- polar orthorhombic (Pca2_1) Hf0.5Zr0.5O2, Al on 6.25% of cation sites, Ge on 3.12% of cation sites, compensating O vacancies on 1.56% of O sites, cell and ions relaxed to zero stress, single Zr15Hf14Al2GeO63 SQS cell, single-domain state, 1 along the long axis, 3 along P measured from the fluorite phase: DFT-r2SCAN (remark: not checked against measurements; uncertain, as one strain is very soft) piezoelectric constant d33 -1.7 pm/V, piezoelectric constant d31 -7.1 pm/V, piezoelectric constant d32 -2.1 pm/V, piezoelectric constant d15 -7.9 pm/V, piezoelectric constant d24 12.6 pm/V
- polar orthorhombic Hf0.5Zr0.5O2 (space group 29) with cation-site Gd at 6.25% and compensating O vacancies on 1.56% of the O sublattice, cell and ions relaxed to zero stress, single Hf15Zr15Gd2O63 SQS cell, single-domain state, 1 along the long axis, 3 along P measured from the fluorite phase: DFT (LDA) (remark: not checked against measurements) piezoelectric constant d33 -3.3 pm/V, piezoelectric constant d31 -0.2 pm/V, piezoelectric constant d32 -2.8 pm/V, piezoelectric constant d15 -1.3 pm/V, piezoelectric constant d24 8.5 pm/V, piezoelectric constant d33,f of a clamped film (along c) -4.36 pm/V
- polar orthorhombic (Pca2_1) HfO2, La on 3.12% of cation sites, Sc on 3.12% of cation sites, compensating O vacancies on 1.56% of O sites, cell and ions relaxed to zero stress, single Hf30LaScO63 SQS cell, single-domain state, 1 along the long axis, 3 along P measured from the fluorite phase: DFT-HSE06 (remark: not checked against measurements) piezoelectric constant d33 -1.7 pm/V, piezoelectric constant d31 -3.6 pm/V, piezoelectric constant d32 -2.1 pm/V, piezoelectric constant d15 -3.9 pm/V, piezoelectric constant d24 4.9 pm/V, piezoelectric constant d33,f of a clamped film (along c) -3.36 pm/V
- AlN (wurtzite), Ca content 25% and Si content 25% of cation sites, zero stress, single Al24Ca12Si12N48 SQS, monodomain state: r2SCAN+rVV10 (remark: this method missed its lab check; functionals disagree widely) piezoelectric constant d33 6.2 pm/V, piezoelectric constant d33,f of a clamped film (along c) 3.78 pm/V
- polar orthorhombic Hf0.5Zr0.5O2 (space group 29) with cation-site Sc at 6.25% and compensating O vacancies on 1.56% of the O sublattice, cell and ions relaxed to zero stress, single Hf15Zr15Sc2O63 SQS cell, single-domain state, 1 along the long axis, 3 along P measured from the fluorite phase: DFT-HSE06 (remark: not checked against measurements) piezoelectric constant d33 -1.3 pm/V, piezoelectric constant d31 -3.5 pm/V, piezoelectric constant d32 -2.0 pm/V, piezoelectric constant d15 -3.3 pm/V, piezoelectric constant d24 6.6 pm/V, piezoelectric constant d33,f of a clamped film (along c) -2.86 pm/V
- Zr-substituted Pca2₁ HfO2, 25% of cation sites, cell and ions relaxed to zero stress, single Hf24Zr8O64 SQS cell, single-domain state, 1 along the long axis, 3 along P measured from the fluorite phase: DFT-PBEsol (remark: not checked against measurements) piezoelectric constant d33 -2.1 pm/V, piezoelectric constant d31 -2.5 pm/V, piezoelectric constant d32 -2.1 pm/V, piezoelectric constant d15 -2.6 pm/V, piezoelectric constant d24 7.9 pm/V, piezoelectric constant d33,f of a clamped film (along c) -3.62 pm/V
- polar orthorhombic ZrO2 (space group 29) with cation-site Cr at 6.25% and compensating O vacancies on 1.56% of the O sublattice, cell and ions relaxed to zero stress, single Zr30Cr2O63 SQS cell, single-domain state, 1 along the long axis, 3 along P measured from the fluorite phase: DFT-PBEsol (remark: not checked against measurements) piezoelectric constant d33 -3.3 pm/V, piezoelectric constant d31 -1.4 pm/V, piezoelectric constant d32 -2.5 pm/V, piezoelectric constant d15 -2.5 pm/V, piezoelectric constant d24 8.7 pm/V, piezoelectric constant d33,f of a clamped film (along c) -4.58 pm/V
- Ti-substituted Pca2₁ HfO2, 3.12% of cation sites, cell and ions relaxed to zero stress, single Hf31TiO64 SQS cell, single-domain state, 1 along the long axis, 3 along P measured from the fluorite phase: r2SCAN+rVV10 (remark: not checked against measurements) piezoelectric constant d33 -2.1 pm/V, piezoelectric constant d31 -3.3 pm/V, piezoelectric constant d32 -2.0 pm/V, piezoelectric constant d15 -3.2 pm/V, piezoelectric constant d24 6.6 pm/V, piezoelectric constant d33,f of a clamped film (along c) -3.65 pm/V
- wurtzite GaN with Zn on 8.33% of the cation sites and Sn on 8.33% of the cation sites, stress-free, one quasi-random Ga40Zn4Sn4N48 cell, single domain: DFT-PBEsol (remark: the same calculation in r2SCAN+rVV10 missed its lab check) piezoelectric constant d33 3.5 pm/V, piezoelectric constant d31 -1.8 pm/V, piezoelectric constant d15 -3.8 pm/V, piezoelectric constant d33,f of a clamped film (along c) 2.53 pm/V
- polar orthorhombic Hf0.5Zr0.5O2 (space group 29) with cation-site Be at 3.12% and compensating O vacancies on 1.56% of the O sublattice, cell and ions relaxed to zero stress, single Zr16Hf15BeO63 SQS cell, single-domain state, 1 along the long axis, 3 along P measured from the fluorite phase: DFT-HSE06 (remark: not checked against measurements) piezoelectric constant d33 -1.4 pm/V, piezoelectric constant d31 -3.6 pm/V, piezoelectric constant d32 -2.0 pm/V, piezoelectric constant d15 -3.3 pm/V, piezoelectric constant d24 6.7 pm/V, piezoelectric constant d33,f of a clamped film (along c) -2.99 pm/V
- AlN (wurtzite), Mg content 12.5% and Si content 12.5% of cation sites, zero stress, single Al36Mg6Si6N48 SQS, monodomain state: r2SCAN+rVV10 (remark: this method missed its lab check) piezoelectric constant d33 5.6 pm/V, piezoelectric constant d31 -2.3 pm/V, piezoelectric constant d15 -2.7 pm/V, piezoelectric constant d33,f of a clamped film (along c) 4.20 pm/V
- polar orthorhombic (Pca21) ZrO2 with Mo on 12.5% of the cation sites and compensating vacancies on 6.25% of the cation sites, stress-free, one quasi-random Zr26Mo4O64 cell, single domain, axis 1 the long one and 3 along the polarization as counted from fluorite: DFT (LDA) (remark: not checked against measurements; uncertain, as one strain is very soft; functionals disagree widely) piezoelectric constant d33 -1.8 pm/V
- wurtzite AlN with Li on 12.5% of the cation sites and Si on 25% of the cation sites, stress-free, one quasi-random Al30Si12Li6N48 cell, single domain: DFT (LDA) (remark: the same calculation in r2SCAN+rVV10 missed its lab check) piezoelectric constant d33 6.9 pm/V, piezoelectric constant d31 -2.7 pm/V, piezoelectric constant d15 -2.9 pm/V, piezoelectric constant d33,f of a clamped film (along c) 5.21 pm/V
- C-substituted Pca2₁ Hf0.5Zr0.5O2, 3.12% of cation sites, cell and ions relaxed to zero stress, single Zr16Hf15CO64 SQS cell, single-domain state, 1 along the long axis, 3 along P measured from the fluorite phase: DFT-r2SCAN (remark: not checked against measurements) piezoelectric constant d33 -1.0 pm/V, piezoelectric constant d31 -3.8 pm/V, piezoelectric constant d32 -2.2 pm/V, piezoelectric constant d15 -3.6 pm/V, piezoelectric constant d24 6.5 pm/V, piezoelectric constant d33,f of a clamped film (along c) -2.74 pm/V
- cation-codoped polar orthorhombic Hf0.5Zr0.5O2 containing Al (6.25% of cation sites) and Ta (6.25% of cation sites), cell and ions relaxed to zero stress, single Hf14Zr14Al2Ta2O64 SQS cell, single-domain state, 1 along the long axis, 3 along P measured from the fluorite phase: DFT (LDA) (remark: not checked against measurements) piezoelectric constant d33 -2.8 pm/V, piezoelectric constant d31 -3.0 pm/V, piezoelectric constant d32 -2.1 pm/V, piezoelectric constant d15 -3.2 pm/V, piezoelectric constant d24 9.4 pm/V, piezoelectric constant d33,f of a clamped film (along c) -4.39 pm/V
- polar orthorhombic (Pca21) HfO2 with Ce on 25% of the cation sites, stress-free, one quasi-random Hf24Ce8O64 cell, single domain, axis 1 the long one and 3 along the polarization as counted from fluorite: DFT-PBEsol (remark: not checked against measurements) piezoelectric constant d33 -2.2 pm/V, piezoelectric constant d31 -0.5 pm/V, piezoelectric constant d32 -1.4 pm/V, piezoelectric constant d15 -0.6 pm/V, piezoelectric constant d24 9.5 pm/V, piezoelectric constant d33,f of a clamped film (along c) -2.90 pm/V
- polar orthorhombic (Pca21) HfO2 with Te on 3.12% of the cation sites, stress-free, one quasi-random Hf31TeO64 cell, single domain, axis 1 the long one and 3 along the polarization as counted from fluorite: DFT-HSE06 (remark: not checked against measurements) piezoelectric constant d33 -1.3 pm/V, piezoelectric constant d31 -4.1 pm/V, piezoelectric constant d32 -1.3 pm/V, piezoelectric constant d15 -3.3 pm/V, piezoelectric constant d24 5.4 pm/V, piezoelectric constant d33,f of a clamped film (along c) -2.80 pm/V
- wurtzite AlN with B on 16.7% of the cation sites, with the dopants filling adjacent basal planes in turn, stress-free, Al40B8N48 cell, single domain: DFT (LDA) (remark: the same calculation in r2SCAN+rVV10 missed its lab check) piezoelectric constant d33 5.9 pm/V, piezoelectric constant d31 -2.3 pm/V, piezoelectric constant d15 -3.4 pm/V, piezoelectric constant d33,f of a clamped film (along c) 4.50 pm/V
- AlN (wurtzite), Zn content 8.33% and Ti content 8.33% of cation sites, zero stress, single Al40Zn4Ti4N48 SQS, monodomain state: DFT-PBEsol (remark: the same calculation in r2SCAN+rVV10 missed its lab check) piezoelectric constant d33 8.5 pm/V, piezoelectric constant d31 -3.3 pm/V, piezoelectric constant d15 -2.9 pm/V, piezoelectric constant d33,f of a clamped film (along c) 6.02 pm/V
- wurtzite ZnO with Sr on 25% of the cation sites, stress-free, one quasi-random Zn36Sr12O48 cell, single domain: DFT-r2SCAN (remark: the same calculation in r2SCAN+rVV10 missed its lab check; uncertain, as one strain is very soft) piezoelectric constant d33 23.8 pm/V, piezoelectric constant d31 -12.2 pm/V, piezoelectric constant d15 -21.6 pm/V
- polar orthorhombic (Pca2_1) Hf0.5Zr0.5O2, Gd on 6.25% of cation sites, Ce on 3.12% of cation sites, compensating O vacancies on 1.56% of O sites, cell and ions relaxed to zero stress, single Zr15Hf14Gd2CeO63 SQS cell, single-domain state, 1 along the long axis, 3 along P measured from the fluorite phase: r2SCAN+rVV10 (remark: not checked against measurements) piezoelectric constant d33 -2.5 pm/V, piezoelectric constant d31 -1.3 pm/V, piezoelectric constant d32 -3.0 pm/V, piezoelectric constant d15 -1.6 pm/V, piezoelectric constant d24 8.0 pm/V, piezoelectric constant d33,f of a clamped film (along c) -3.90 pm/V
- wurtzite Al0.75Sc0.25N carrying Ca on the cation sublattice at 2.08% site occupancy and O on the anion sublattice at 2.08% site occupancy, zero stress, single Al35Sc12CaN47O SQS, monodomain state: r2SCAN+rVV10 (remark: this method missed its lab check) piezoelectric constant d33 15.9 pm/V, piezoelectric constant d31 -5.9 pm/V, piezoelectric constant d15 -2.9 pm/V, piezoelectric constant d33,f of a clamped film (along c) 9.53 pm/V
- ferroelectric orthorhombic (Pca2_1) Hf0.5Zr0.5O2 with 6.25% uncompensated oxygen vacancies (per O site), cell and ions relaxed to zero stress, single Hf16Zr16O60 SQS cell, single-domain state, 1 along the long axis, 3 along P measured from the fluorite phase: DFT-PBEsol (remark: not checked against measurements) piezoelectric constant d33 -6.2 pm/V, piezoelectric constant d31 -0.6 pm/V, piezoelectric constant d32 -1.9 pm/V, piezoelectric constant d15 -2.1 pm/V, piezoelectric constant d24 8.4 pm/V, piezoelectric constant d33,f of a clamped film (along c) -7.18 pm/V
- polar orthorhombic (Pca2_1) Hf0.5Zr0.5O2, La on 3.12% of cation sites, Gd on 3.12% of cation sites, compensating O vacancies on 1.56% of O sites, cell and ions relaxed to zero stress, single Hf15Zr15LaGdO63 SQS cell, single-domain state, 1 along the long axis, 3 along P measured from the fluorite phase: DFT-PBEsol (remark: not checked against measurements) piezoelectric constant d33 -2.7 pm/V, piezoelectric constant d31 -1.7 pm/V, piezoelectric constant d32 -3.1 pm/V, piezoelectric constant d15 -2.6 pm/V, piezoelectric constant d24 8.4 pm/V, piezoelectric constant d33,f of a clamped film (along c) -4.32 pm/V